{"formula": "GeNi6Ga", "sg": "P4/mmm", "xc": "DFT-LDA", "magnetic moment [μB/atom]": 0.0}
{"formula": "MnO2", "sg": "Pnnm", "xc": "DFT-LDA", "magnetic moment [μB/atom]": 0.0}
{"formula": "KFeF6", "sg": "R-3", "case": "on the lattice of KOsF6", "xc": "r2SCAN+SOC", "magnetic moment [μB/atom]": 0.4}
{"formula": "Ba3FeSn2O9", "sg": "P-3m1", "case": "at a pressure of 2.5 GPa", "xc": "sX-LDA", "magnetic moment [μB/atom]": 0.3}
{"formula": "SrAcFeO4", "sg": "I4mm", "case": "spins parallel", "xc": "r2SCAN meta-GGA", "magnetic moment [μB/atom]": 0.7}
{"formula": "Rh5Co", "sg": "P2/m", "case": "up-up-down spin configuration", "xc": "DFT-LDA", "magnetic moment [μB/atom]": 0.1}
{"formula": "Hf8NiCo3", "sg": "P4/mmm", "case": "under biaxial strain of +2.25% in the (001) plane, other dimensions fixed", "xc": "r2SCAN meta-GGA", "magnetic moment [μB/atom]": 0.3}
{"formula": "Re3Fe7Ni2Pd2", "sg": "P4mm", "xc": "HSE06 hybrid DFT", "magnetic moment [μB/atom]": 1.6}
{"formula": "L12 TiCo3", "sg": "Pm-3m", "case": "-0.75% uniaxial strain along [111]", "xc": "r2SCAN meta-GGA", "remark": "doubtful", "magnetic moment [μB/atom]": 0.7}
{"formula": "MnPtCoSn", "sg": "F-43m", "xc": "TPSS", "magnetic moment [μB/atom]": 1.4}
{"formula": "BaVF6", "sg": "R-3m", "xc": "GAM", "magnetic moment [μB/atom]": 0.1}
{"formula": "Fe2Co3Zn", "sg": "P-3m1", "xc": "GGA-PBEsol", "magnetic moment [μB/atom]": 1.5}
{"formula": "SrYFe2O5", "sg": "P4/mmm", "xc": "DFT-LDA", "magnetic moment [μB/atom]": 0.7}
{"formula": "Fe7Pd", "sg": "I4/mmm", "case": "at the lattice parameters of Fe7Ni", "xc": "DFT-LDA", "magnetic moment [μB/atom]": 1.8}
{"formula": "Mg2CrTaN4", "sg": "P2/m", "case": "uniaxial strain ε = -0.75% along [100]", "xc": "r2SCAN meta-GGA", "magnetic moment [μB/atom]": 0.0}
{"formula": "InMgTiCl6", "sg": "P312", "xc": "PBEsol0", "magnetic moment [μB/atom]": 0.1}
{"formula": "Ir3Co2", "sg": "Cmmm", "xc": "BEEF-vdW", "magnetic moment [μB/atom]": 0.8}
{"formula": "ordered VSnS3.5Se0.5", "sg": "P3m1", "xc": "r2SCAN+rVV10", "magnetic moment [μB/atom]": 0.2}
{"formula": "PuNTe", "sg": "P4/nmm", "xc": "GGA-PBEsol", "magnetic moment [μB/atom]": 1.2}
{"formula": "CaFeOTe", "sg": "P2_1/m", "case": "under biaxial strain of +2% in the (001) plane, other dimensions fixed", "xc": "HSE06 hybrid DFT", "magnetic moment [μB/atom]": 0.0}
{"formula": "CoPt3Ni4", "sg": "Imm2", "case": "biaxial ε∥ = -1%, (100) plane", "xc": "r2SCAN meta-GGA", "magnetic moment [μB/atom]": 0.8}
{"formula": "YMnCuAs2", "sg": "I-4m2", "xc": "MS1", "remark": "not the ground state", "magnetic moment [μB/atom]": 0.7}
{"formula": "Fe6CoPtNi4", "sg": "Amm2", "xc": "r2SCAN meta-GGA", "magnetic moment [μB/atom]": 1.9}
{"formula": "Mn3Hg3S4Te2", "sg": "P3m1", "case": "at the lattice parameters of Zn3Hg3S4Te2", "xc": "r2SCAN meta-GGA", "magnetic moment [μB/atom]": 1.2}